DFT results

With r2SCAN, we obtain for Ta2Pd (P4/nmm) (at 2 GPa) a unit-cell parameter a of 3.278 Å, a c lattice constant of 9.357 Å, a crystal density of 15.47 g/cm^3, a mean nearest-neighbor separation of 2.742 Å and an average nearest-neighbor distance at the 8-coordinate Ta site of 2.814 Å.
Calculations on cubic LiMoOsAl (F-43m, #216) (-2.4% biaxial strain in the (001) plane) with r²SCAN+SOC yield an average volume per atom of 13.5 A^3/atom.
With LDA, we obtain for tetragonal ZrCoNiSi2 (I-4m2, #119) a D(E) averaged from about 0.2 eV below to about 0.2 eV above E_F of 0.806 states/eV per atom, a spin polarisation near the Fermi level of 1.91 % and a largest single-site spin moment (m_max) of 0.244 Bohr magnetons.
With r2SCAN, we obtain for In4AlP3Sb2 (Imm2) (at 6 GPa) an average volume per atom of 25.9 A^3/atom.
Calculations on tetragonal Co2HfSi2 (I4/mmm, #139) (+3.6% shear strain between [100] and [001]) with r2SCAN yield a D(E) averaged from about 0.2 eV below to about 0.2 eV above E_F of 0.429 states/eV per atom, a strain energy of 6.664 meV/atom and a shear stress component of 4.560 GPa.
Calculations on tetragonal Ru2CuAl3 (P4/mmm, #123) with r2SCAN yield a D(E) averaged from about 0.2 eV below to about 0.2 eV above E_F of 0.300 states/eV per atom.
With PBEsol, we obtain for orthorhombic ordered BaMg0.5Cd0.5Pt2In (C222, #21) a formation energy from the elements of -0.65 eV/atom.
Calculations on orthorhombic Mg2BeSTe2 (Imm2, #44) with r2SCAN yield a formation energy from the elements of -0.94 eV/atom.